Simulation summary

r²SCAN predicts that MnRuAs (space group P-62m) has an arsenic 4p occupation number per atom of 3.7 and a barycentre of the filled part of the As 4p band referenced to the Fermi energy of -5.18 eV.
r²SCAN gives orthorhombic PtInS (space group Pmn21) a platinum 5d occupation number per atom of 8.8, a barycentre of the filled part of the Pt 5d band referenced to the Fermi energy of -3.76 eV, an indium 5s occupation number per atom of 1.2, a barycentre of the filled part of the In 5s band referenced to the Fermi energy of -5.76 eV, an indium 5p occupation number per atom of 1.7 and a sulfur 3p occupation number per atom of 4.5.
r2SCAN+rVV10 predicts that trigonal Hg3SiS2F6 (space group P-3m1) has a mercury 5d occupation number per atom of 9.9, a centre of gravity of the occupied Hg 5d states with respect to the top of the valence band of -4.91 eV, a silicon 3p occupation number per atom of 0.6, a centre of gravity of the occupied Si 3p states with respect to the top of the valence band of -3.93 eV, a sulfur 3p occupation number per atom of 4.6 and a centre of gravity of the occupied S 3p states with respect to the top of the valence band of -1.82 eV.
r²SCAN gives rhombohedral ordered PdIn0.25Ga0.75 (space group R3) a gallium 4s occupation number per atom of 1.1, a barycentre of the filled part of the Ga 4s band referenced to the Fermi energy of -6.63 eV, a gallium 4p occupation number per atom of 2.1 and a barycentre of the filled part of the Ga 4p band referenced to the Fermi energy of -3.74 eV.
r²SCAN gives rhombohedral Li6HgSn (space group R-3m) a mercury 5d occupation number per atom of 10, a barycentre of the filled part of the Hg 5d band referenced to the Fermi energy of -7.60 eV, a tin 5s occupation number per atom of 1.6, a barycentre of the filled part of the Sn 5s band referenced to the Fermi energy of -7.08 eV, a tin 5p occupation number per atom of 4.1 and a barycentre of the filled part of the Sn 5p band referenced to the Fermi energy of -1.66 eV.
r²SCAN gives orthorhombic LaNb2N4 (space group Cmcm) a lanthanum 5d occupation number per atom of 1.4, a barycentre of the filled part of the La 5d band referenced to the Fermi energy of -4.03 eV, a lanthanum 4f occupation number per atom of 0.3, a barycentre of the filled part of the La 4f band referenced to the Fermi energy of -2.83 eV, a niobium 4d occupation number per atom of 2.9 and a barycentre of the filled part of the Nb 4d band referenced to the Fermi energy of -4.52 eV.
r2SCAN+rVV10 gives triclinic C18H16N14O2Zn (space group P-1) a nitrogen 2p occupation number per atom of 3.4, a centre of gravity of the occupied N 2p states with respect to the top of the valence band of -4.30 eV, a hydrogen 1s occupation number per atom of 0.6 and a centre of gravity of the occupied H 1s states with respect to the top of the valence band of -6.36 eV.
r2SCAN+rVV10 predicts that TlInBr4 (space group P2/c) has a bromine 4p occupation number per atom of 5.3 and a centre of gravity of the occupied Br 4p states with respect to the top of the valence band of -1.42 eV.